Simulation summary

Calculations on PtPd$_5$Ba$_{12}$ [C2/m] with r²SCAN+rVV10 yield a Ba 5p orbital occupancy per atom of 6.0, a Ba 5p-band center vs. E$_F$ (occupied states) of -14.26 eV, a Pd 4d orbital occupancy per atom of 9.7, a Pd 4d-band center vs. E$_F$ (occupied states) of -2.98 eV, a Pt 5d orbital occupancy per atom of 9.5 and a Pt 5d-band center vs. E$_F$ (occupied states) of -3.08 eV.
With DFT (r2SCAN), we obtain for FeRh$_2$Si [P4/mmm] a Rh 4d orbital occupancy per atom of 8.4, a Rh 4d-band center vs. E$_F$ (occupied states) of -3.39 eV, a Fe 3d orbital occupancy per atom of 6.5, a Fe 3d-band center vs. E$_F$ (occupied states) of -3.40 eV, a Si 3p orbital occupancy per atom of 2.7 and a Si 3p-band center vs. E$_F$ (occupied states) of -5.49 eV.
Calculations on Ba$_4$Ge$_3$S$_9$Cl$_2$ [P6$_3$] with r²SCAN+rVV10 yield a Ba 5p orbital occupancy per atom of 6.0, a mean energy of the filled barium 5p states measured from the valence band edge of -11.51 eV, a Ge 4s orbital occupancy per atom of 1.2, a mean energy of the filled germanium 4s states measured from the valence band edge of -9.60 eV, a Ge 4p orbital occupancy per atom of 2.2 and a S 3p orbital occupancy per atom of 4.8.
Calculations on RhMoZrHf [P4mm] with DFT (r2SCAN) yield a Rh 4d orbital occupancy per atom of 8.3 and a Rh 4d-band center vs. E$_F$ (occupied states) of -2.89 eV.
Calculations on OsAg$_3$Br$_9$ [Cc] with r²SCAN+rVV10 yield an Ag 4d orbital occupancy per atom of 9.8, an Ag 4d-band center vs. E$_F$ (occupied states) of -3.11 eV, an Os 5d orbital occupancy per atom of 6.2, an Os 5d-band center vs. E$_F$ (occupied states) of -3.50 eV, a Br 4p orbital occupancy per atom of 5.3 and a Br 4p-band center vs. E$_F$ (occupied states) of -2.65 eV.
Calculations on potassium tetrafluorocuprate(II) (K$_2$CuF$_4$) [I4/mmm] with r²SCAN+U yield a K 3p orbital occupancy per atom of 6.0, a mean energy of the filled potassium 3p states measured from the valence band edge of -11.93 eV, a Cu 3d orbital occupancy per atom of 9.1, a mean energy of the filled copper 3d states measured from the valence band edge of -3.59 eV, a F 2p orbital occupancy per atom of 5.8 and a mean energy of the filled fluorine 2p states measured from the valence band edge of -3.38 eV.
Calculations on C$_{39}$H$_{32}$CuIOP$_2$ [P1] with r²SCAN+rVV10 yield a Cu 3d orbital occupancy per atom of 9.8, a mean energy of the filled copper 3d states measured from the valence band edge of -1.55 eV, a H 1s orbital occupancy per atom of 0.7, a mean energy of the filled hydrogen 1s states measured from the valence band edge of -6.29 eV, a C 2p orbital occupancy per atom of 2.8 and a mean energy of the filled carbon 2p states measured from the valence band edge of -5.36 eV.
Calculations on Mg3Ga2Sn [P4/mmm] with DFT (r2SCAN) yield a Ga 4s orbital occupancy per atom of 1.6, a Ga 4s-band center vs. E$_F$ (occupied states) of -5.98 eV, a Ga 4p orbital occupancy per atom of 2.8, a Ga 4p-band center vs. E$_F$ (occupied states) of -2.98 eV, a Sn 5s orbital occupancy per atom of 1.7 and a Sn 5s-band center vs. E$_F$ (occupied states) of -7.24 eV.
With DFT (r2SCAN), we obtain for Zn$_2$Pd$_2$Ca$_3$As$_4$ [P-3m1] a Pd 4d orbital occupancy per atom of 9.4, a Pd 4d-band center vs. E$_F$ (occupied states) of -2.99 eV, a Zn 3d orbital occupancy per atom of 10, a Zn 3d-band center vs. E$_F$ (occupied states) of -7.13 eV, an As 4s orbital occupancy per atom of 1.7 and an As 4s-band center vs. E$_F$ (occupied states) of -10.87 eV.
Calculations on Sn$_3$Pt$_2$NiLa$_3$ [P-62m] with DFT (r2SCAN) yield a Pt 5d orbital occupancy per atom of 8.9, a Pt 5d-band center vs. E$_F$ (occupied states) of -3.55 eV, a Sn 5s orbital occupancy per atom of 1.4, a Sn 5s-band center vs. E$_F$ (occupied states) of -7.64 eV, a Sn 5p orbital occupancy per atom of 2.7 and a Sn 5p-band center vs. E$_F$ (occupied states) of -2.87 eV.
Calculations on Bi2ZnB2O7 (bismuth zinc oxyborate) [Pba2, #32] with DFT (r2SCAN) yield a B 2p orbital occupancy per atom of 1.0, a mean energy of the filled boron 2p states measured from the valence band edge of -5.28 eV, an O 2p orbital occupancy per atom of 5.0 and a mean energy of the filled oxygen 2p states measured from the valence band edge of -3.07 eV.
Calculations on InIrRuTi [F-43m] with DFT (r2SCAN) yield a Ti 3d orbital occupancy per atom of 2.7, a Ti 3d-band center vs. E$_F$ (occupied states) of -3.08 eV, a Ru 4d orbital occupancy per atom of 7.5, a Ru 4d-band center vs. E$_F$ (occupied states) of -2.80 eV, an Ir 5d orbital occupancy per atom of 8.0 and an Ir 5d-band center vs. E$_F$ (occupied states) of -3.65 eV.
With r²SCAN+U, we obtain for SrV2(PO4)2·2H2O [C2/m] an O 2p orbital occupancy per atom of 5.1 and a mean energy of the filled oxygen 2p states measured from the valence band edge of -5.82 eV.
With r²SCAN+rVV10, we obtain for CdCaK$_2$As$_2$ [P-4m2] a K 3p orbital occupancy per atom of 6.0, a mean energy of the filled potassium 3p states measured from the valence band edge of -14.23 eV, a Cd 4d orbital occupancy per atom of 10, a mean energy of the filled cadmium 4d states measured from the valence band edge of -8.08 eV, an As 4s orbital occupancy per atom of 1.8 and a mean energy of the filled arsenic 4s states measured from the valence band edge of -9.28 eV.
Calculations on Cu$_2$BaAs$_2$ [I4/mmm] with DFT (r2SCAN) yield a Ba 5p orbital occupancy per atom of 6.0, a Ba 5p-band center vs. E$_F$ (occupied states) of -13.52 eV, a Cu 3d orbital occupancy per atom of 9.7, a Cu 3d-band center vs. E$_F$ (occupied states) of -3.14 eV, an As 4s orbital occupancy per atom of 1.8 and an As 4s-band center vs. E$_F$ (occupied states) of -10.97 eV.
Calculations on Ru$_4$CrTa$_5$ [P4/mmm] with DFT (r2SCAN) yield a Ta 5d orbital occupancy per atom of 3.8, a Ta 5d-band center vs. E$_F$ (occupied states) of -3.30 eV, a Cr 3d orbital occupancy per atom of 5.3, a Cr 3d-band center vs. E$_F$ (occupied states) of -1.87 eV, a Ru 4d orbital occupancy per atom of 7.3 and a Ru 4d-band center vs. E$_F$ (occupied states) of -3.52 eV.
With DFT (r2SCAN), we obtain for V$_3$N$_2$ [R-3c] a V 3d orbital occupancy per atom of 3.7, a V 3d-band center vs. E$_F$ (occupied states) of -2.86 eV, a N 2p orbital occupancy per atom of 4.1 and a N 2p-band center vs. E$_F$ (occupied states) of -6.36 eV.
With DFT (r2SCAN), we obtain for Ni14IrSn [Amm2] a Sn 5p orbital occupancy per atom of 3.0 and a Sn 5p-band center vs. E$_F$ (occupied states) of -5.10 eV.
With DFT (r2SCAN), we obtain for ZrAgAuIn [F-43m] an In 5s orbital occupancy per atom of 1.2, an In 5s-band center vs. E$_F$ (occupied states) of -6.91 eV, an In 5p orbital occupancy per atom of 2.7 and an In 5p-band center vs. E$_F$ (occupied states) of -3.62 eV.
With DFT (r2SCAN), we obtain for RhLa$_2$CaO$_6$ [P2$_1$/c] an O 2p orbital occupancy per atom of 4.9 and a mean energy of the filled oxygen 2p states measured from the valence band edge of -3.05 eV.
With DFT (r2SCAN), we obtain for V2Pt9Au [P4/mmm] a V 3d orbital occupancy per atom of 3.7, a V 3d-band center vs. E$_F$ (occupied states) of -2.37 eV, a Pt 5d orbital occupancy per atom of 8.9, a Pt 5d-band center vs. E$_F$ (occupied states) of -3.65 eV, an Au 5d orbital occupancy per atom of 9.7 and an Au 5d-band center vs. E$_F$ (occupied states) of -4.43 eV.
With DFT (r2SCAN), we obtain for Ga$_4$Pt$_3$RhCa$_2$ [P-4m2] a Rh 4d orbital occupancy per atom of 8.5, a Rh 4d-band center vs. E$_F$ (occupied states) of -2.38 eV, a Pt 5d orbital occupancy per atom of 9.1, a Pt 5d-band center vs. E$_F$ (occupied states) of -3.72 eV, a Ga 4s orbital occupancy per atom of 1.3 and a Ga 4s-band center vs. E$_F$ (occupied states) of -6.87 eV.
Calculations on NaPbTi2O6 [C2/c] with DFT (r2SCAN) yield an O 2p orbital occupancy per atom of 4.9 and an O 2p-band center vs. E$_F$ (occupied states) of -3.65 eV.
Calculations on Tl$_4$PoO [P2$_1$/m] with r²SCAN+rVV10 yield a Tl 6s orbital occupancy per atom of 1.7, a Tl 6s-band center vs. E$_F$ (occupied states) of -5.03 eV, a Tl 6p orbital occupancy per atom of 1.0, a Tl 6p-band center vs. E$_F$ (occupied states) of -2.90 eV, a Po 6p orbital occupancy per atom of 4.2 and a Po 6p-band center vs. E$_F$ (occupied states) of -1.69 eV.
Calculations on Pt2SnGe2 [C2/m] with DFT (r2SCAN) yield a Pt 5d orbital occupancy per atom of 9.0, a Pt 5d-band center vs. E$_F$ (occupied states) of -4.11 eV, a Sn 5s orbital occupancy per atom of 1.6, a Sn 5s-band center vs. E$_F$ (occupied states) of -7.49 eV, a Sn 5p orbital occupancy per atom of 2.5 and a Sn 5p-band center vs. E$_F$ (occupied states) of -3.57 eV.
With r²SCAN+rVV10, we obtain for C10H13BiI2O2 [C2/c] a H 1s orbital occupancy per atom of 0.7, a mean energy of the filled hydrogen 1s states measured from the valence band edge of -5.58 eV, a C 2p orbital occupancy per atom of 2.8, a mean energy of the filled carbon 2p states measured from the valence band edge of -5.03 eV, a Bi 6s orbital occupancy per atom of 1.9 and a mean energy of the filled bismuth 6s states measured from the valence band edge of -9.59 eV.
With DFT (r2SCAN), we obtain for Y2Zr2O5S2 [I4/mmm] an Y 4d orbital occupancy per atom of 1.5, a mean energy of the filled yttrium 4d states measured from the valence band edge of -3.40 eV, a Zr 4d orbital occupancy per atom of 1.8, a mean energy of the filled zirconium 4d states measured from the valence band edge of -4.71 eV, an O 2p orbital occupancy per atom of 4.9 and a mean energy of the filled oxygen 2p states measured from the valence band edge of -3.85 eV.
With DFT (r2SCAN), we obtain for Ru$_5$Ti$_4$Zr [P4/mmm] a Zr 4d orbital occupancy per atom of 3.0, a Zr 4d-band center vs. E$_F$ (occupied states) of -3.04 eV, a Ti 3d orbital occupancy per atom of 2.7, a Ti 3d-band center vs. E$_F$ (occupied states) of -2.73 eV, a Ru 4d orbital occupancy per atom of 7.4 and a Ru 4d-band center vs. E$_F$ (occupied states) of -2.98 eV.
Calculations on SrMg2RuGa [P4/mmm] with DFT (r2SCAN) yield a Ru 4d orbital occupancy per atom of 8.1, a Ru 4d-band center vs. E$_F$ (occupied states) of -1.80 eV, a Ga 4s orbital occupancy per atom of 1.5, a Ga 4s-band center vs. E$_F$ (occupied states) of -5.91 eV, a Ga 4p orbital occupancy per atom of 2.8 and a Ga 4p-band center vs. E$_F$ (occupied states) of -1.96 eV.
With DFT (r2SCAN), we obtain for Cu$_3$K$_2$RbP$_2$ [R-3m] a P 3p orbital occupancy per atom of 4.5 and a mean energy of the filled phosphorus 3p states measured from the valence band edge of -2.09 eV.
Calculations on NpCa$_2$RbO$_6$ [R3] with DFT (r2SCAN) yield an O 2p orbital occupancy per atom of 4.8 and a mean energy of the filled oxygen 2p states measured from the valence band edge of -1.59 eV.
With DFT (r2SCAN), we obtain for Rh$_3$InSr$_2$O$_8$ [R3m] an In 5s orbital occupancy per atom of 0.6, a mean energy of the filled indium 5s states measured from the valence band edge of -5.81 eV, an In 5p orbital occupancy per atom of 0.7, a mean energy of the filled indium 5p states measured from the valence band edge of -5.22 eV, a Rh 4d orbital occupancy per atom of 7.3 and a mean energy of the filled rhodium 4d states measured from the valence band edge of -2.32 eV.